Simulation summary

formula, space group, functional, volume per atom [Å³ per atom]
Hf1 Nb1 O6 Pb2, P4/mmm, DFT (PBE), 14.0